Simulation summary

Interstitial N in platinum dialuminide (space group Fm$\bar{3}$m, cubic) (lowest-energy site, N coordinated by 4 Al and 1 Pt, N from NH$_3$ with H$_2$ as by-product) was studied in RPBE on rescaled r2SCAN geometries (remark: not checked against measurements; a lower, broken-up form of the interstitial isn't counted), where its energy of solution ΔE$_{sol}$ (ZPE not included) equals 2.39 eV and its solution energy E$_{sol}$ with r²SCAN ZPE equals 1.97 eV.